Calculations on CrAs₂Se₆ (R3, no. 146) (+1.6% (0001) biaxial strain) with rev-vdW-DF2 yield a (0001) out-of-plane strain of -0.708 %.
With r2SCAN meta-GGA, we obtain for In₄NPSb₂ (R3m, no. 160) (-3% (0001) biaxial strain) a (0001) out-of-plane strain of 2.051 %.
Calculations on Mg₂Y₃Sn (P-3m1, no. 164) (-2.4% (0001) biaxial strain) with r2SCAN meta-GGA yield a (0001) out-of-plane strain of 0.779 %.
Calculations on PdPtGe (P6₃mc, no. 186) (+2.4% (0001) biaxial strain) with r2SCAN meta-GGA yield a (0001) out-of-plane strain of -3.640 %.
Calculations on hexagonal Mn₅Ge₃ (-2.4% (0001) biaxial strain) with GGA-PBEsol yield a (0001) out-of-plane strain of 0.920 %.
With r2SCAN+D3(BJ), we obtain for Zr2Pt2Se5Te3 (P3m1) (-2.4% biaxial strain in the (0001) plane) a (0001) out-of-plane strain of 2.537 %.
Calculations on PdPt₂Si₄ (R-3m, no. 166) (-1.6% (0001) biaxial strain) with r2SCAN meta-GGA yield a (0001) out-of-plane strain of 1.029 %.
Calculations on Hf₂MnCo₃ (R-3m, no. 166) (-1.5% (0001) biaxial strain) with GGA-PBEsol yield a (0001) out-of-plane strain of 1.182 %.
Calculations on Sb8Se9 (R-3m) (+2% biaxial strain in the (0001) plane) with r2SCAN+D3(BJ) yield a (0001) out-of-plane strain of -2.623 %.
Calculations on URhIn (P-62m, no. 189) (+1.5% (0001) biaxial strain) with GGA-PBEsol yield a (0001) out-of-plane strain of -2.205 %.
Calculations on GaBN2 (P3m1) (+1% biaxial strain in the (0001) plane) with GGA-PBEsol yield a (0001) out-of-plane strain of -0.313 %.
With HSE06+D3, we obtain for zinc indium selenide (R3m, no. 160) (+3% (0001) biaxial strain) a (0001) out-of-plane strain of -2.506 %.
With r2SCAN meta-GGA, we obtain for Y₂Zr₂Rh₃ (R-3m, no. 166) (+0.5% (0001) biaxial strain) a (0001) out-of-plane strain of -0.764 %.
With r2SCAN meta-GGA, we obtain for In5GaP6 (P3m1) (+1% biaxial strain in the (0001) plane) a (0001) out-of-plane strain of -0.477 %.
Calculations on NpBr3 (P63/m) (+2.4% biaxial strain in the (0001) plane) with GGA-PBEsol yield a (0001) out-of-plane strain of -2.588 %.
With r2SCAN meta-GGA, we obtain for CdHg₂S₂Se (R3m, no. 160) (-0.75% (0001) biaxial strain) a (0001) out-of-plane strain of 0.687 %.
Calculations on ZrNb₃Se₈ (R-3m, no. 166) (-1.2% (0001) biaxial strain) with r2SCAN+rVV10 yield a (0001) out-of-plane strain of 0.535 %.
With r2SCAN meta-GGA, we obtain for TiCu2Al (P63/mmc) (-0.75% biaxial strain in the (0001) plane) a (0001) out-of-plane strain of 0.422 %.
Calculations on Hf₂Sn₃S₂Se₈ (P3m1, no. 156) (+4.5% (0001) biaxial strain) with HSE06+D3 yield a (0001) out-of-plane strain of -3.029 %.
Calculations on bismuth(III) telluride (P-3m1, no. 164) (-1% (0001) biaxial strain) with HSE06+D3 yield a (0001) out-of-plane strain of 0.501 %.
Calculations on Mo2S2SeTe (P3m1) (-3% biaxial strain in the (0001) plane) with r2SCAN+D3(BJ) yield a (0001) out-of-plane strain of 1.292 %.
With r2SCAN+rVV10, we obtain for ordered ZrSe₁.₂Te₀.₈ (P-3m1, no. 164) (+1% (0001) biaxial strain) a (0001) out-of-plane strain of -0.606 %.
Calculations on ordered Sn₀.₆Ge₀.₁Si₀.₃ (R3m, no. 160) (-1.5% (0001) biaxial strain) with r2SCAN meta-GGA yield a (0001) out-of-plane strain of 0.744 %.
With r2SCAN meta-GGA, we obtain for LaNiO3 (R-3c) (-1.5% biaxial strain in the (0001) plane) a (0001) out-of-plane strain of 1.246 %.
Calculations on RuTi₂O₆ (P312, no. 149) (+1.5% (0001) biaxial strain) with r2SCAN meta-GGA yield a (0001) out-of-plane strain of -1.710 %.
With r2SCAN meta-GGA, we obtain for ordered Sc₂Cd₀.₅Zn₀.₅Cu (R-3m, no. 166) (+1.5% (0001) biaxial strain) a (0001) out-of-plane strain of -0.822 %.
Calculations on Ga₃In₄As₄Sb₃ (R3m, no. 160) (-1% (0001) biaxial strain) with r2SCAN meta-GGA yield a (0001) out-of-plane strain of 0.484 %.
Calculations on Ti₃MoN₄ (R-3m, no. 166) (+2% (0001) biaxial strain) with r2SCAN meta-GGA yield a (0001) out-of-plane strain of -1.764 %.
With rev-vdW-DF2, we obtain for Sb4Se3 (R-3m) (+3% biaxial strain in the (0001) plane) a (0001) out-of-plane strain of -3.665 %.
Calculations on SrLaZn₂Si₂ (P-3m1, no. 164) (+0.75% (0001) biaxial strain) with r2SCAN meta-GGA yield a (0001) out-of-plane strain of -0.472 %.
With r2SCAN meta-GGA, we obtain for PdNi₅Te₆Se₂ (R3m, no. 160) (+2% (0001) biaxial strain) a (0001) out-of-plane strain of -1.921 %.
With r2SCAN meta-GGA, we obtain for PtCu₅Al₄ (P3m1, no. 156) (-2.4% (0001) biaxial strain) a (0001) out-of-plane strain of 1.785 %.